Simulation summary

LiCa$_{2}$SiN$_{3}$ (space group P2$_{1}$/c, #14) / DFT (r2SCAN) / rms vibrational amplitude of Si in the a direction at 298 K 0.075 Å / rms vibrational amplitude of Si in the b direction at 298 K 0.067 Å / root-mean-square displacement of silicon along the c axis at 298 K 0.060 Å / rms vibrational amplitude of N in the a direction at 298 K 0.091 Å / rms vibrational amplitude of N in the b direction at 298 K 0.085 Å / root-mean-square displacement of nitrogen along the c axis at 298 K 0.083 Å